Calculated properties

r2SCAN+SOC run on Al2LaSc (Fm-3m), neutral scandium-on-aluminum antisite defect (Sc_{Al}), pure-element reservoirs, 32-atom supercell finished: formation enthalpy = 0.71 eV
MACE-MPA-0 (machine-learned potential) run on Cd3Se2Te (I-4m2), neutral O interstitial, 30-atom cell, from the pure elements finished: formation enthalpy = -0.08 eV
MS-PBEl run on F4Ge2O (Cc), neutral hydrogen in an interstitial position (H_{i}), pure-element reservoirs, 28-atom supercell (remark: doubtful: it includes the strain energy of another functional's geometry) finished: formation enthalpy = 0.93 eV
optB88-vdW run on La8PtPd5 (I-4), neutral Pd vacancy (site 1 of 2), 28-atom cell, from the pure elements (remark: doubtful: it includes the strain energy of another functional's geometry) finished: formation enthalpy = 1.96 eV